At the DFT-r2SCAN level, ZnNaK2F6 in Fm-3m (remark: doubtful: the average over energy may be far from the value at the Fermi level itself, and can even change the other way) shows a DOS within ~0.2 eV of EF of 0.842 states/eV per atom.

At the DFT-r2SCAN level, Nb3Sb in Pm-3n shows a DOS within ~0.2 eV of EF of 0.496 states/eV per atom, a Hill-averaged shear modulus GH of 88.73 GPa, a Young's modulus (Voigt–Reuss–Hill average) of 228.9 GPa, an elastic modulus C11 of 334.6 GPa, an elastic modulus C12 of 105.4 GPa and an elastic modulus C44 of 74.70 GPa.

At the AM05 level, Cu4Au5 in I4/mmm shows a DOS within ~0.2 eV of EF of 0.280 states/eV per atom.

At the HISS+SOC level, CuSr in R-3m shows a DOS within ~0.2 eV of EF of 0.456 states/eV per atom and an average band velocity magnitude at EF of 6.273 10⁵ m/s.

According to DFT-r2SCAN, Ta2CSn in R-3m has a DOS within ~0.2 eV of EF of 0.548 states/eV per atom, an average band velocity magnitude at EF of 5.604 10⁵ m/s, an intraband plasma frequency ωp (isotropic average) of 6.058 eV, a ħω_p,ab of 6.020 eV, a Drude ħω_p (c-axis component) of 6.134 eV and a ⟨ρλ⟩ (orientational average) of 9.279 10⁻¹⁶ Ω m².

At the DFT-HSE06 level, AlGaAsN in P3m1 shows a DOS within ~0.2 eV of EF of 0.083 states/eV per atom.

According to PBEsol+D3(BJ), Cu2HgPbTe4 in I-42m has a DOS within ~0.2 eV of EF of 0.288 states/eV per atom.

At the OFR2 level, AlAuNi2 in P4/mmm (remark: doubtful: the average over energy may be far from the value at the Fermi level itself, and can even change the other way) shows a DOS within ~0.2 eV of EF of 0.412 states/eV per atom and an average band velocity magnitude at EF of 2.384 10⁵ m/s.

According to DFT (LDA), PbCo2Fe in Fm-3m has a DOS within ~0.2 eV of EF of 1.670 states/eV per atom, an average band velocity magnitude at EF of 1.644 10⁵ m/s, a spin polarisation near the Fermi level of -74.40 % and a largest local magnetic moment (spin contribution) of 2.695 Bohr magnetons.

According to HISS, B2 VRu in Pm-3m (+4.5% uniaxial strain along [111]) has a DOS within ~0.2 eV of EF of 0.878 states/eV per atom, an average band velocity magnitude at EF of 5.102 10⁵ m/s, a ΔE vs. the undeformed cell of -5.930 meV per atom and a longitudinal stress in uniaxial tension (+) or compression (−) of 4.069 GPa.

According to OFR2, ZrRuIr6 in P4/mmm has a DOS within ~0.2 eV of EF of 0.803 states/eV per atom.

According to DFT (LDA), LaRu2SiAs in I4mm has a DOS within ~0.2 eV of EF of 0.457 states/eV per atom.

According to DFT (LDA), Al3BP3Sb in P3m1 (pressure: 4 GPa) has a DOS within ~0.2 eV of EF of 0.158 states/eV per atom.

At the DFT-r2SCAN level, Rh3Ir in Cmmm shows a DOS within ~0.2 eV of EF of 1.197 states/eV per atom, an average band velocity magnitude at EF of 5.368 10⁵ m/s, an intraband plasma frequency ωp (isotropic average) of 9.629 eV and a ⟨ρλ⟩ (orientational average) of 3.611 10⁻¹⁶ Ω m².

At the DFT-r2SCAN level, PbZn4S4Te in R3m shows a DOS within ~0.2 eV of EF of 0.136 states/eV per atom.

According to vdW-DF3-opt2, SrPtCuZn in R3m has a DOS within ~0.2 eV of EF of 0.376 states/eV per atom and an average band velocity magnitude at EF of 6.213 10⁵ m/s.